Calculated properties

interstitial H in amorphous InGaZnO4 of low density (4.75 g/cm³), charge -1, with H bonded to Zn at 1.55 Å, and 2.78 Å from the nearest O | r2SCAN (remark: a learned potential made the glass; this method's wavenumbers just missed their lab check) | highest harmonic wavenumber of H: 1772 cm-1 | Bader charge of H: -0.40 e